Within r²SCAN+rVV10, CsF₃OTi (Pmmm, No. 47) is found to have a magnetic moment of 0.00 μ_B/atom.
K2Pd3O4 (R-3m) was studied in r²SCAN, where its magnetic moment equals 0.00 μ_B/atom.
Within r²SCAN+rVV10, BaCS₃ (R3m, No. 160) is found to have a magnetic moment of 0.00 μ_B/atom.
Within r²SCAN+rVV10, LiNa₂SbSe₃ (P2₁2₁2₁, No. 19) is found to have a magnetic moment of 0.00 μ_B/atom.
Within r²SCAN, H₃I₃OPb (R-3, No. 148) is found to have a magnetic moment of 0.00 μ_B/atom.
Within r²SCAN+D4, HfNBr (Pmmn) is found to have a magnetic moment of 0.00 μ_B/atom.
Pt2GaAl2 (P-3m1) was studied in rev-vdW-DF2, where its magnetic moment equals 0.00 μ_B/atom.
Ba3SnN (P63/mmc) was studied in r²SCAN+rVV10, where its magnetic moment equals 0.16 μ_B/atom.
Hg2Sn3F14 (I4/m) was studied in r²SCAN, where its magnetic moment equals 0.00 μ_B/atom.
CuGe₂InP₄ (Pc, No. 7) was studied in r²SCAN, where its magnetic moment equals 0.00 μ_B/atom.
Within optB86b-vdW, F₆NO₂P (Cmmm, No. 65) is found to have a magnetic moment of 0.00 μ_B/atom.
Within r²SCAN+rVV10, WO₂F₂·H₂O (Pmn2₁, No. 31) is found to have a magnetic moment of 0.00 μ_B/atom.
P₂TeZr₃ (P6₃/mmc, No. 194) was studied in r²SCAN, where its magnetic moment equals 0.00 μ_B/atom.
Li2MgSiO4 (P21/c) was studied in r²SCAN, where its magnetic moment equals 0.00 μ_B/atom.
Within r²SCAN+rVV10, As₂PdPtSr (I-4m2, No. 119) is found to have a magnetic moment of 0.00 μ_B/atom.
Within r²SCAN, AlMg (P4/mmm, No. 123) is found to have a magnetic moment of 0.00 μ_B/atom.
Within r²SCAN+rVV10, Cs₄HgP₂ (R-3m, No. 166) is found to have a magnetic moment of 0.00 μ_B/atom.
Within r²SCAN, B₂O₆S (I-42d, No. 122) is found to have a magnetic moment of 0.00 μ_B/atom.
Br₃NSn₃ (P-6, No. 174) was studied in r²SCAN+rVV10, where its magnetic moment equals 0.00 μ_B/atom.
Li3AgTe4 (Pnma) was studied in r²SCAN+rVV10, where its magnetic moment equals 0.00 μ_B/atom.
Within r²SCAN, Li2MgSb (F-43m) (remark: the magnetic order is undecided) is found to have a magnetic moment of 0.18 μ_B/atom.
Within r²SCAN, lithium metaarsenite (Iba2, No. 45) is found to have a magnetic moment of 0.00 μ_B/atom.
AsNa₆Sn (P-6m2, No. 187) was studied in r²SCAN, where its magnetic moment equals 0.00 μ_B/atom.
ZnGa2TiN4 (I-42m) was studied in r²SCAN, where its magnetic moment equals 0.00 μ_B/atom.